Within B2GP-PLYP-D3(BJ)//ωB97X-D3(BJ), the gas-phase dissociative ionization e⁻ + AcOnBu → nBu⁺ (rearranged) + OAc + 2 e⁻ (parent molecule: butyl acetate) (remark: this method's mean absolute error is over its lab check's limit) is found to have a minimum energy thermochemically required for the reaction at 0 K of 10.75 eV.

Within r2SCAN-D4//ωB97X-D3(BJ), the gas-phase dissociative ionization e⁻ + CF3NO → CF3⁺ + NO + 2 e⁻ (parent molecule: trifluoronitrosomethane) is found to have a minimum energy thermochemically required for the reaction at 0 K of 10.60 eV.

Within CCSD(T)//ωB97X-D3(BJ), the electron-induced ion-pair dissociation of gaseous Mo(CO)2(NH3) into CO⁺ and Mo(CO)(NH3)⁻ (remark: not checked against measurements; some of this molecule's thresholds have a large triples correction; a ground state's spin is unsure) is found to have a minimum energy thermochemically required for the reaction at 0 K of 15.26 eV.

the reaction H2NO(g) + e⁻ → HNO(g) + H⁻(g) was studied in ωB97M-V//ωB97X-D3(BJ) (remark: not checked against measurements), where its minimum energy thermochemically required for the reaction at 0 K equals 2.02 eV.

Within ωB97M-V//ωB97X-D3(BJ), the gas-phase dissociative electron attachment e⁻ + WH → W⁻ + H (remark: not checked against measurements) is found to have a minimum energy thermochemically required for the reaction at 0 K of 1.81 eV.

the gas-phase ion-pair formation e⁻ + n-C4H10 → C2H5⁺ + C2H5⁻ + e⁻ (parent molecule: butane) was studied in CCSD(T)//ωB97X-D3(BJ) (remark: not checked against measurements), where its minimum energy thermochemically required for the reaction at 0 K equals 12.02 eV.

the gas-phase dissociative ionization e⁻ + AlHEt2 → AlHEt⁺ + C2H5 + 2 e⁻ was studied in PBE0-D3(BJ)//ωB97X-D3(BJ) (remark: not checked against measurements), where its minimum energy thermochemically required for the reaction at 0 K equals 9.66 eV.

Within ωB97M-V//ωB97X-D3(BJ), the gas-phase ion-pair formation e⁻ + InCl3(thf) → InCl2(thf)⁺ + Cl⁻ + e⁻ (thf: tetrahydrofuran) (remark: not checked against measurements) is found to have a minimum energy thermochemically required for the reaction at 0 K of 7.15 eV.